DFT results

| formula | case | method | remark | initial-state ΔBE(O 1s) vs. the O mean in the defect-free film [eV] | change in the atom's initial-state O 1s binding energy on introducing the defect [eV] |
|---|---|---|---|---|---|
| amorphous InGaZnO4 (cooled at 270 K/ps) | O atom (bonded to 2 Ga and 2 Zn; to 2 Ga and 1 Zn without the defect; 2.74 Å from the defect) at interstitial H (charge -1; as H on metal; nearest metals Ga at 1.6 Å, Zn at 3.0 Å, In at 3.0 Å, Zn at 3.1 Å and Ga at 3.2 Å) | r2SCAN | not checked against measurements; a learned potential made the glass; usually not the lowest form at this charge; includes a lasting rearrangement of the glass; without the cell's charged background, about 0.2 eV higher per unit of positive charge; with the core hole its sign may differ | 0.42 | -0.01 |